Computed values

Task: estimate the r2SCAN+U result for brannerite-type MgV$_{2}$O$_{6}$.
Answer: G 39.9 GPa and Young's modulus E 98.1 GPa